Simulation summary

- Ge1 Rh4 Si1 Ti2 in Cmmm, orthorhombic: WC (remark: doubtful: the cell and its end members may not have kept one structure) energy of mixing from TiRh2Si and TiRh2Ge in the I4/mmm structure 1.414 meV/atom